First-principles data

P migration along Si⁴⁺-O-Si⁴⁺ in amorphous SiO₂ (model A, across site 28, Si-O-Si angle 140°) by r2SCAN (VASP, relaxed, arrangements: 3, force limit: 0.01) => hop reaction energy (EFS − EIS) 0.210 eV
elementary oxygen diffusion step along O–Si(IV)–O around site 1 (117° and 130° Si–O–Si bridges) in amorphous SiO₂ sample B by r2SCAN (VASP, relaxed, force limit: 0.01) => hop reaction energy (EFS − EIS) -0.08 eV
silicon hopping via Si(III)–O–Si(IV) at the boundary between Si(110) and SiO₂ (structure D, crossing 28 with a 158° Si–O–Si angle) by HSE06 (CP2K, on relaxed structures) => hop reaction energy (EFS − EIS) 0.08 eV
Ge diffusion step along Si⁰–Si²⁺–O for entry 32 of Si(001)–SiO₂ interface model A (Si–Si separation of 2.36 Å, Si–O–Si angle of 142 degrees) by HSE06 (VASP, on a learned potential's structure, mesh: 2) => hop reaction energy (EFS − EIS) 0.280 eV